Compound & Symmetry & Case & Theory & Remark & Result \\
\hline
MgHfBi & P4/nmm & - & r2SCAN & - & DOS within ~0.2 eV of E$_F$ 0.305 states/eV per atom; isotropic shear modulus μ (Hill approximation) 39.61 GPa; Hill-averaged Young's modulus 100.1 GPa; elastic stiffness c11 117.4 GPa; elastic stiffness c12 54.91 GPa; elastic stiffness c13 38.61 GPa \\
Hf$_4$InGa & Cmmm & - & LDA & - & DOS within ~0.2 eV of E$_F$ 0.457 states/eV per atom \\
Nb$_4$Ir$_3$Rh & Pmmm & - & r2SCAN & - & DOS within ~0.2 eV of E$_F$ 0.782 states/eV per atom \\
ZnNiN & P4/mmm & with the lattice vectors of MgNiN & WC & doubtful: the average over energy may be far from the value at the Fermi level itself, and can even change the other way & DOS within ~0.2 eV of E$_F$ 0.751 states/eV per atom \\
Ga$_4$NP$_2$Sb & P3m1 & - & PBEsol & - & DOS within ~0.2 eV of E$_F$ 0.151 states/eV per atom \\
Sr$_2$WAgO$_6$ & C2/m & +1.2% uniaxial strain parallel to [001] & r2SCAN & - & DOS within ~0.2 eV of E$_F$ 0.298 states/eV per atom; strain energy 0.728 meV per atom; uniaxial stress σ (positive in tension) 1.447 GPa \\
MgAg$_5$ & P$\bar{6}$2m & - & SCAN & - & DOS within ~0.2 eV of E$_F$ 0.272 states/eV per atom \\
Cr$_7$Ge & Pm$\bar{3}$ & +2% biaxial strain parallel to (111) & LDA & - & DOS within ~0.2 eV of E$_F$ 0.990 states/eV per atom \\
LaCuGe & P$\bar{6}$m2 & - & r2SCAN & - & DOS within ~0.2 eV of E$_F$ 0.548 states/eV per atom; average Fermi velocity 2.507 10⁵ m/s \\
PtLi & Pmmn & with the lattice vectors of PtPd & r2SCAN & - & DOS within ~0.2 eV of E$_F$ 0.588 states/eV per atom; average Fermi velocity 4.178 10⁵ m/s \\
hcp Fe & - & - & AM05 & - & DOS within ~0.2 eV of E$_F$ 1.179 states/eV per atom; average Fermi velocity 3.671 10⁵ m/s \\
Mg4HgTe5 & R-3m & at 2 GPa & LDA & - & DOS within ~0.2 eV of E$_F$ 0.210 states/eV per atom \\